formula, symmetry, theory, volume [A^3/atom]
monoclinic Zn3SeS2, Cc, r2SCAN+rVV10, 20.3
tetragonal ZrNi4As2, P4_2/mnm, DFT (r2SCAN), 13.2
tetragonal HfZr5Si4, P4/m, DFT (r2SCAN), 18.6
YAg3O4, Pm-3n, DFT (r2SCAN), 13.7
YSb3Te6, R3m, r2SCAN+D4, 33.4
KTlBr4, Pnna, r2SCANh, 36.8
Lu3Ga5O12 garnet, -, DFT (r2SCAN), 11.3
cubic Pd3S4, Fd-3m, DFT (r2SCAN), 18.1
orthorhombic SrDy2O4, Pnma, PBE0, 14.6
tetragonal SrRu2Ge2, I4/mmm, DFT (r2SCAN), 19.3
monoclinic CsAuCl4 (cesium tetrachloroaurate), C2/c, rev-vdW-DF2, 31.3
HgTiS2, R-3m, r2SCAN+rVV10, 21.9